Calculated properties

Calculations on InCl3 adsorbed on bare cubic TaN(100), distorted (coverage 0.65 per nm², intact) with r2SCAN+rVV10 (remark: partly dissociated, with a bond stretched by over 18%; the thin slab distorts; the surface is metastable, as it has a lower form; at best metastable, as a reacted form is lower in r2SCAN+rVV10) yield a shortest Cl_ads–Ta_surf bond distance of 2.48 Å and a largest adsorption-induced change in In-Cl bond length of 0.556 Å.